Simulation summary

Calculations on the aqueous process that converts HF + Al(OH)2(NHAl(OH)2(H2O))(H2O) to Al(OH)2(NH2)(H2O) + AlF(OH)2(H2O) (undissociated molecules at 1 mol/L in pure water, no explicit solvent) with r2SCAN-D4/SMD//B3LYP-D4 (remark: checked against only a few measurements; the continuum hydrates HF too weakly) yield a change in Gibbs energy on reaction at 25 °C of -89.3 kJ mol⁻¹. Calculations on AlMe2(OiPr) adsorbed on Ir(111), with a quarter layer of O in fcc hollows (2×2) (coverage 0.98 per nm², intact) with r2SCAN+rVV10 (remark: at best metastable, as a reacted form is lower in r2SCAN+rVV10) yield an adsorbate net charge from Bader analysis of 0.27 e and a Δφ upon adsorption of -0.45 eV. Calculations on the gas-phase dissociative electron attachment e⁻ + Si(OEt) → Si + OEt⁻ with ωB97M-V//ωB97X-D3(BJ) (remark: not checked against measurements) yield a thermochemical threshold at 0 K of 2.98 eV. With rev-vdW-DF2, we obtain for an antiparallel PtSe2 homobilayer switching from AbC AcB to AbC BaC stacking by interlayer sliding (at +4% biaxial strain, sites lettered from the bottom, anions in capitals) (remark: not checked against measurements; sensitive to the choice of valence shells) a shear domain-wall energy per unit length in the FK model of 0.991 eV/nm, a γ_DW (tensile, Frenkel-Kontorova) of 1.537 eV/nm and a tensile domain-wall width w from the Frenkel-Kontorova (FK) model of 4.24 nm. With RPBE, we obtain for the Al-rich antiphase boundary on (1 1 1) with displacement vector 1/2[1 -1 1] in CsCl-type OsAl (remark: not checked against measurements) an E_APB with the Al chemical potential fixed at its elemental value of -0.084 J/m2. Calculations on the reaction Si-Si + H2O → Si-OH + H-Si of one molecule with one Si-Si bond in a-SiOₓ (x = 1.75, Si40O70 model) (at one 2.35 Å bond picked for a low product and as typical, with the attacked Si bonded to 3 O and 1 Si, and the leaving Si to 3 O and 1 Si at angles of 102°, 103° and 132° to the bond) with PBE0-D3(BJ) on r2SCAN+rVV10 geometries (remark: not checked against measurements; the glass is a bond-switching model) yield an energy of the pre-reaction complex relative to the gas-phase molecule and the bare glass of -0.53 eV. Calculations on the Ta(NH2)Br5 adsorbate on an ε-TaN(10-11) slab with N termination with rev-vdW-DF2 (remark: some starts fell apart, so it may be short-lived) yield a q_ads (Bader) of -1.19 e, an adsorption-induced work function shift Δφ for a surface area of 1.12 nm² per adsorbate of 0.05 eV and a highest harmonic vibrational frequency of the adsorbate of 3456 cm-1. With ωB97M-V//PBE0-D3(BJ), we obtain for gaseous Fe(thd)2 (thd: 2,2,6,6-tetramethyl-3,5-heptanedionato) a triplet energy relative to the quintet of 51.7 kJ mol⁻¹. With binary-encounter-Bethe (BEB) theory on Hartree-Fock orbitals with an ωB97M-V threshold, we obtain for gaseous SiI4 (name: silicon tetraiodide) (remark: not checked against measurements) an electron-impact total ionization cross section (TICS) at 70 eV of 22.9 Å², an electron-impact total ionization cross section (TICS) at 100 eV of 20.8 Å², an electron-impact total ionization cross section (TICS) at 200 eV of 15.0 Å², an electron-impact total ionization cross section (TICS) at 500 eV of 8.15 Å² and an electron-impact total ionization cross section (TICS) at 1000 eV of 4.79 Å². With HSE06, we obtain for interstitial N (N_i) in bixbyite diindium trioxide (in its lowest form at each charge) (remark: the supercell may bias an open shell's anisotropy; not checked against measurements) a defect level E(+3/+2) − E_v, hydrostatic strain with ΔV/V₀ = -1.5% of 0.914 eV, a defect level E(+3/+2) − E_v, hydrostatic strain with ΔV/V₀ = +1.5% of 1.073 eV, a thermodynamic transition level +3/+2 above the valence band edge for -2% biaxial strain on (001), in the most stable defect orientation of 0.767 eV, a thermodynamic transition level +3/+2 above the valence band edge for +2% biaxial strain on (001), in the most stable defect orientation of 1.009 eV, an ε(+3/+2) − E_VBM for the lowest-energy orientation under [110] uniaxial stress at -1% strain of 0.941 eV and an ε(+3/+2) − E_VBM for the lowest-energy orientation under [110] uniaxial stress at +1% strain of 0.983 eV. Calculations on interstitial H near the interface of Al2O3 on As-terminated In0.5Ga0.5As(001) (1.3 Å into the In0.5Ga0.5As from interface 2, the lower As-terminated (001) face of In0.5Ga0.5As against Al2O3, bonded to 1 As at charge +1, bonded to 1 As at charge -1) with HSE06 (remark: one site in one model; a charge may be bound only by the small cell; this method missed its lab check) yield a Fermi contact coupling of 75As at the atom carrying the most spin, charge state 0 of 31.6 MHz. With RPBE//rev-vdW-DF2, we obtain for the MoCl dissociation step (MoCl(a) → Mo(a) + Cl(a)) on Mo(321) with an existing silicon adlayer of 16.2 atoms/nm² (1.11 nm² cell) (remark: the surface itself rearranges) a forward activation barrier from the adsorbed reactant of 0.50 eV and a change in transition-state energy from the clean surface, with both energies relative to the gas of 0.55 eV. Calculations on the surface reaction CCHCO_ads → CHC_ads + CO_ads over Ru(0001) with harmonic transition-state theory on rev-vdW-DF2 (remark: this method missed its lab check on barriers) yield a log10 of the forward rate coefficient in s⁻¹ at 200 °C of 4.8, a log10 of the forward rate coefficient in s⁻¹ at 300 °C of 6.4, a log10 of the forward rate coefficient in s⁻¹ at 400 °C of 7.6 and a common logarithm of the rate constant of the back reaction in s⁻¹ per site, at 300 °C and unit coverages of -0.2. With HSE06, we obtain for V_O defect in the interface region of a-HfO2 on a-InGaZnO4 (0.5 Å into the amorphous InGaZnO4 from interface 2, total charge 0, reaction: the O vacancy + H2 → 2 H on its cations) (remark: one path at one site in one model; the H2 is bound to the site; the reactants have a lower arrangement; not checked against measurements) an activation barrier in the forward direction of 0.07 eV and a ΔE = E_final − E_initial of -0.64 eV. Calculations on an O atom (bonded to 1 Ga and 3 Zn; 3.72 Å from the defect) at interstitial H (charge +1; as a hydroxyl; nearest metals Ga at 2.4 Å, Zn at 2.5 Å, Zn at 2.6 Å, Zn at 3.1 Å and Ga at 3.2 Å) in amorphous phase of In-Ga-Zn-O with 5:1:3 cation stoichiometry with r²SCAN (remark: not checked against measurements; a learned potential made the glass; includes a lasting rearrangement of the glass; without the cell's charged background, about 0.2 eV higher per unit of positive charge; with the core hole its sign may differ) yield an initial-state oxygen 1s core-electron binding energy minus its mean value in the film without defects of 0.48 eV and an initial-state ΔBE(O 1s) vs. the same atom without the defect of -0.09 eV. Calculations on a free-standing (001) film of 2 cation layers cut from polar orthorhombic (Pca21) ZrO2 (polar axis c, with 2 H2O taken up on each face per 27 Å² cell, faces named by its polarization as cut) with LDA on r2SCAN+rVV10 geometries (remark: not checked against measurements) yield an E(parent bulk) − E(monoclinic P21/c bulk) of 40.1 meV per cation.